Calculated properties

Crystal & System & Functional & Remark & Result \\
\hline
missing O atom with N added, near the boundary of amorphous Al$_2$O$_3$ on amorphous InGa$_3$Zn$_2$O$_8$ & 2.6 Å into the amorphous InGa3Zn2O8 from interface 1 & r²SCAN & one site in one model; a metastable level in HSE06; the glass itself may hold the carrier; the same calculation in HSE06 missed its lab check & (0/-1) charge transition level above the VBM of amorphous InGa$_3$Zn$_2$O$_8$ 1.09 eV \\
near-interfacial V_O in an amorphous HfO$_2$/InGa$_3$Zn$_2$O$_8$ bilayer, both layers amorphous & 2.0 Å into the amorphous HfO2 from interface 2, at a site bonded to 3 Hf & TASK & one site in one model; one charge is only metastable; not converged with the cell's size; a charge may be bound only by the small cell; a lower structure may be missing; the same calculation in HSE06 missed its lab check & (+2/0) charge transition level above the VBM of amorphous InGa$_3$Zn$_2$O$_8$ 3.45 eV \\